Co2FeO4 [Imma], start: r²SCAN by spin-polarised G0W0 from r²SCAN → margin from the conduction edge up to the lowest empty d level by G0W0 from r2SCAN 0.00 eV
FeLa2LiO6 [R-3, no. 148], start: r²SCAN by spin-polarised G0W0 from r²SCAN → margin from the conduction edge up to the lowest empty d level by G0W0 from r2SCAN 0.00 eV